First-principles data

r2SCAN+U gives Mn3CaO5 (space group P21/m) a slope of E_g versus pressure of -7.7 meV/GPa, a theoretical V(dE_g/dV) of 1.02 eV, a theoretical hydrostatic deformation potential of the lowest direct gap (dE/d ln V) of 0.13 eV, a logarithmic volume derivative of the magnetic moment of 0.15 and a bulk modulus of 132 GPa.

DFT-r2SCAN gives WMnZn2N4 (space group I-42m) a slope of E_g versus pressure of -9.6 meV/GPa, a theoretical V(dE_g/dV) of 1.48 eV, a theoretical hydrostatic deformation potential of the lowest direct gap (dE/d ln V) of 2.15 eV, a logarithmic volume derivative of the magnetic moment of 0.20 and a bulk modulus of 154 GPa.

DFT-r2SCAN predicts that Li8NbO6 (space group P-1) has a slope of E_g versus pressure of -12.6 meV/GPa, a theoretical V(dE_g/dV) of 1.32 eV, a theoretical hydrostatic deformation potential of the lowest direct gap (dE/d ln V) of 1.00 eV, a logarithmic volume derivative of the magnetic moment of 0.21 and a bulk modulus of 105 GPa.

r2SCAN+rVV10 predicts that Li2SrSiTe4 (space group I-42m) has a slope of E_g versus pressure of -72.3 meV/GPa, a theoretical V(dE_g/dV) of 2.16 eV, a theoretical hydrostatic deformation potential of the lowest direct gap (dE/d ln V) of 2.16 eV and a bulk modulus of 29.9 GPa.

r2SCAN+U predicts that Fe5SnP6O24 (space group R3) has a slope of E_g versus pressure of -12.4 meV/GPa, a theoretical V(dE_g/dV) of 1.80 eV, a theoretical hydrostatic deformation potential of the lowest direct gap (dE/d ln V) of 1.77 eV, a logarithmic volume derivative of the magnetic moment of 0.03 and a bulk modulus of 146 GPa.

DFT-r2SCAN gives SnBeP2 (space group I-42d) a slope of E_g versus pressure of -22.6 meV/GPa, a theoretical V(dE_g/dV) of 1.78 eV, a theoretical hydrostatic deformation potential of the lowest direct gap (dE/d ln V) of 2.20 eV and a bulk modulus of 79.0 GPa.

DFT-r2SCAN gives Rh2MgSe4 (space group Fd-3m) a slope of E_g versus pressure of 10.2 meV/GPa, a theoretical V(dE_g/dV) of -0.91 eV, a theoretical hydrostatic deformation potential of the lowest direct gap (dE/d ln V) of -0.62 eV and a bulk modulus of 88.6 GPa.

DFT-r2SCAN gives IrAuS2 (space group P63/mmc) a slope of E_g versus pressure of 6.9 meV/GPa, a theoretical V(dE_g/dV) of -0.85 eV, a theoretical hydrostatic deformation potential of the lowest direct gap (dE/d ln V) of 0.06 eV and a bulk modulus of 123 GPa.